First-principles data

MnSn2(1 0 1) slab (#140), 6.2 Å thin film | GGA-PBE (remark: doubtful: it includes the strain energy of another functional's geometry) | surface energy: 0.63 J/m²
WMoSi4(1 0 0) slab (#12), 7.8 Å thin film | GGA-PBEsol | surface energy: 2.67 J/m²
Ti2TaMo3 (Cmmm), (010) surface, 6.9 Å film | WC (remark: doubtful: it includes the strain energy of another functional's geometry) | surface energy: 2.67 J/m²
MgCd2Te3(11-20) slab (#156), 4.6 Å thin film | SevenNet-0 (machine-learned potential) | surface energy: 0.17 J/m²
Al4N3F3 (C2), (100) surface, 8.1 Å film | GGA-PBEsol | surface energy: 1.85 J/m²
Sn3SeTe2 (P-3m1), (10-10) surface, 7.6 Å film | LDA (remark: doubtful: it includes the strain energy of another functional's geometry) | surface energy: 0.47 J/m²
TaNbN2 (P-6m2), (11-20) surface, 8.9 Å film | GGA-PBE | surface energy: 2.97 J/m²
MgO (Fm-3m), (001) surface, 10.5 Å film | PET-OMAD-S (machine-learned potential) | surface energy: 0.97 J/m² [measured: surface energy 1.2 J/m² (rock-salt, (001) face)]